At the r2SCAN meta-GGA level, the neutral Sn self-interstitial in SnSSe (Imma) (24-atom host supercell) shows a greatest distance moved by any host atom of 0.129 angstrom.

According to r2SCAN meta-GGA, a Heusler ScCu2In(110) slab (slab thickness = 4.5 Å) has a work function Φ of 4.11 eV.